DFT results

According to PBEsol, rhombohedral Bi6AuPd(11-20) surface in R-3, rhombohedral (3.5 Å thin film) has an electron work function of 4.44 eV.
According to r²SCAN, tetragonal Cu2AgPt(100) surface in I4/mmm, tetragonal (8.0 Å thin film) has an electron work function of 4.79 eV.